Simulation summary

| formula | space group | system | theory | result |
|---|---|---|---|---|
| CsCl-type ruthenium monosilicide | Pm-3m, no. 221 | r²SCAN geometry | r²SCAN + spin-orbit coupling | ρ₀λ figure of merit in the constant-mean-free-path approximation 18.2 ×10⁻¹⁶ Ω m² |
| wurtzite zinc oxide | - | Au<sub>Zn</sub> center, charge 0, spin 1/2, about Cs symmetry, nucleus: O with 3 Zn at 1.92 Å, 2.53 Å from the atom with the most spin | HSE06 hybrid DFT | p-orbital spin population in the atom's PAW sphere 0.018 electrons |